First-principles data

Calculations on monoclinic MgAgInTe3 (Cm) (in the unit cell of MgAgGaTe3) with HSE06 (remark: without LO-TO splitting) yield a highest-frequency Γ mode without LO–TO splitting of 285 1/cm. Calculations on NbSe2Br2 (P-1) with HSE06+D3(BJ) (remark: without LO-TO splitting) yield a highest-frequency Γ mode without LO–TO splitting of 361 1/cm. Calculations on monoclinic Ta2CrTiMn2 (C2/m) (in the unit cell of Ta2CrMn2Co) with r2SCAN (remark: without LO-TO splitting) yield a highest-frequency Γ mode without LO–TO splitting of 468 1/cm. Calculations on tetragonal FeIr2Rh (I-4m2) with HISS (remark: without LO-TO splitting) yield a highest-frequency Γ mode without LO–TO splitting of 229 1/cm.